Computed values

HSE06 run on CsCu2Cl2I (space group P21/m), neutral Cl interstitial, 24-atom cell, from the pure elements (remark: doubtful: it includes the strain energy of another functional's geometry) finished: ΔE_f = 0.81 eV
revM11 run on AuRb4I2Cl (space group No. 10), S_Cl, 1 in every 4 substituted finished: computed HOMO-LUMO gap = 6.617 eV, total spin moment m_s of the cell = 1 μ_B
EV93 run on MoV3 (space group No. 63), (010) face, 12.6 Å thick finished: work function Φ = 4.18 eV
r2SCAN run on A15 PdV3, Au_Pd, 1 in every 8 substituted finished: a = 4.789 angstrom, ⟨d⟩ from the doped site to its 12 NNs = 2.699 angstrom, relative change in mean atomic volume = 0.481 %
r2SCAN run on PtWNb14 (space group No. 65), Mo_Nb (site 3 of 6), 1 in every 28 substituted finished: a = 6.529 angstrom, unit-cell parameter b = 9.338 angstrom, unit cell dimension c = 9.193 angstrom, ⟨d⟩ from the doped site to its 8 NNs = 2.815 angstrom, relative change in mean atomic volume = -0.462 %
PBEsol run on GaAuTi4C2 (space group No. 187) (remark: without LO-TO splitting) finished: highest optical phonon frequency at Γ = 648 cm⁻¹
PET-OMAD-S (machine-learned potential) run on Zr6Ru2LiZn3 (space group I4mm) finished: bulk elastic modulus = 116 GPa
AM05+U run on Sc5Si3 (space group No. 193), Rh_Sc (8-fold site), 1 in every 20 substituted finished: N(E) within ~0.4 eV of E_F = 0.705 states/eV per atom
PBEsol run on W3Ti2 (space group No. 166), (0001) face, 4.6 Å thick finished: work function Φ = 3.59 eV
r2SCAN+D3(BJ)-ATM+SOC run on Sc5AsSe5 (space group C2/m), (100) surface, 11.4 Å film finished: work function Φ = 3.67 eV
r2SCAN run on GeSi2C3 (space group No. 8), Ge_C[0] (site 1 of 3), relative to the pure elements, supercell of 54 atoms (remark: doubtful: the cell isn't fully relaxed) finished: ΔE_f = 1.90 eV
LDA run on TaIr (space group Pmma), Bi substituting for Ir (site 2 of 2), 1 in 12 (remark: doubtful: it includes the strain energy of another functional's geometry) finished: ΔE_sub = 3.44 eV
PBEsol run on Nb6TaC3N4 (space group No. 8), Ta_Nb[0] (site 6 of 6), 42-atom simulation cell finished: N(E) within ~0.4 eV of E_F = 0.469 states/eV per atom
r2SCAN run on HgAg2Yb3Ge3 (space group No. 38) finished: Debye temperature from elastic constants = 230.5 K
HSE06+D3(BJ) run on TcCl3 (space group C2/m) (remark: doubtful) finished: computed E_g (direct) = 1.044 eV
PBEsol+SOC run on Al2NiPtCo2 (space group No. 99), (110) face, 3.9 Å thick (remark: doubtful) finished: work function Φ = 4.86 eV
MVS run on In2VO5 (space group Cmcm), (001) surface, 5.1 Å film finished: magnetization M = 0.12 μB per atom
HSE06 run on ZnInScSe3 (space group No. 11), V_Se[0] (next to 1 Sc and 3 Zn), 24-atom simulation cell finished: computed largest energy gap near the Fermi level = 1.829 eV, computed HOMO-LUMO gap = 1.829 eV
SOGGA run on half-Heusler SnCoTa, Ti_Ta, 1 in every 8 substituted (remark: doubtful: it includes the strain energy of another functional's geometry) finished: ΔE_sub = -0.01 eV
HSE06 run on Mg2Pt5Sb (space group Pbam), neutral Sb vacancy, 32-atom cell, from the pure elements (remark: doubtful: it includes the strain energy of another functional's geometry) finished: ΔE_f = 2.10 eV
PBEsol run on RbKCl2 (space group Fm-3m), (110) surface, 5.4 Å film finished: ionisation energy = 5.55 eV
HSEsol run on InSbSeTe2 (space group No. 166), sheet, 1L finished: computed E_g (direct) = 1.163 eV
HSE06 run on La2PbO5 (space group Pbam) finished: computed VBM–CBM gap = 2.36 eV
HSE06 run on AgRbH2Br4 (space group No. 23) finished: computed VBM–CBM gap = 4.25 eV
vdW-DF2 run on CoHfSi (space group No. 62), (010) face, 7.6 Å thick finished: specific surface energy = 2.02 J m-2
DD-PBE0 run on PdCs2H6 (space group No. 225) finished: computed VBM–CBM gap = 6.01 eV
r2SCAN run on InKS (space group No. 63), (001) face, 9.0 Å thick finished: conduction band minimum below the vacuum level = 2.56 eV
HSE06 run on Zn3Cu2 (space group No. 43), (100) face, 4.3 Å thick (remark: doubtful) finished: N(E) within ~0.2 eV of E_F = 0.256 states/eV per atom
HSE06 run on HgZnS2, (100) film, about 10 Å thick (on the ordered crystal's own axes), with Te for the outermost S finished: computed VBM–CBM gap = 2.20 eV
B3PW91 run on vacancy-ordered double perovskite ZrRb2Cl6 (space group No. 225) finished: computed VBM–CBM gap = 5.36 eV
r2SCAN+D3(BJ)-ATM run on VCs2F4 (space group No. 139) (remark: not the ground state) finished: magnetization M = 0.43 μB per atom
mBEEF run on CaSe2O5 (space group No. 15), Cu_i[0], 32-atom simulation cell (remark: doubtful: differences from other cells or methods may come from unequal k-meshes, smearings or other settings) finished: largest local spin magnetic moment μ_spin = 0.418 μ_B